Calculated properties

crystal  symmetry  system  method  work function [eV]
CoNiSi4  R-3m  (10-11) surface, ending in Si over Co  r²SCAN  4.91
Ba6PdCu  P-31c  (10-11) surface plane, top layer Ba, then Ba and Cu  r²SCAN  2.29
La3YAl8  P3m1  (0001) surface plane, top layer a half-occupied layer of Al, then La and 3 Al  r²SCAN  2.45
Mg5Ta3N8  R-3m  (01-12) surface plane, top layer Mg3TaN4, then Mg2Ta2N4  r²SCAN  2.85
Y5In3  P63/mcm  (0001) surface plane, top layer a half-occupied layer of Y, then Y3In3  r²SCAN  3.01
Sr3Ga4  Immm  (011) surface plane, top layer a half-occupied layer of Sr, then Sr and Ga  r²SCAN  2.51
CsCl-type ScCd  -  (100) surface plane, top layer Sc, then Cd  r²SCAN  3.17
Ta3Mo3N4  P4mm  (100) surface plane, top layer Ta2MoN2, then TaMo2N2  r²SCAN  3.94
NbPSe  Immm  (011) surface plane, top layer Se, then P  r²SCAN  5.33
SrAlGe  P-6m2  (10-10) surface plane, top layer a half-occupied layer of Sr, then Al  r²SCAN  2.85
SrMgGa3  I-4m2  (101) surface plane, top layer a half-occupied layer of Sr, then Ga  r²SCAN  3.09
ScVP  P4/nmm  (101) surface plane, top layer Sc, then Sc  r²SCAN  3.50